Crystal  Space group  Method  Bulk modulus B [GPa]
Mg2SSe  R-3m  r²SCAN  74
Al2Ca3Ga3  Cmcm  r²SCAN  52